{"formula": "AlB2-type TaB2", "sg": "P6/mmm, #191", "xc": "GGA-PBE", "net spin moment [Bohr magnetons per atom]": 0.00}
{"formula": "Hg3IBr5", "sg": "Cc, #9", "xc": "r2SCAN+rVV10", "cell volume per atom [Å³ per atom]": 32.5}
{"formula": "LiMnFeO4", "sg": "Pmn21, #31", "xc": "r2SCAN+U", "net spin moment [Bohr magnetons per atom]": 0.00}
{"formula": "KTaS2", "sg": "P63/mmc, #194", "xc": "r²SCAN", "cell volume per atom [Å³ per atom]": 19.8}